Computed values

At the DFT-HSE06 level, tetragonal GaHf2Ti [P4/mmm] (on the lattice of TiNb2Ga) (remark: doubtful) shows a Fermi-surface average of v_F of 2.792 10⁵ m/s.
At the AM05 level, trigonal ZrMg [P-3m1] (remark: doubtful) shows a Fermi-surface average of v_F of 3.113 10⁵ m/s.
According to PBEsol+D3(BJ), In2SnPb [I-4m2] (+2% uniaxial strain along [010], other dimensions held) (remark: doubtful) has a Fermi-surface average of v_F of 9.569 10⁵ m/s.
According to DFT-HSE06, tetragonal RhReZr2 [P4/mmm] (on the lattice of Zr2FeRh) (remark: doubtful) has a Fermi-surface average of v_F of 4.823 10⁵ m/s.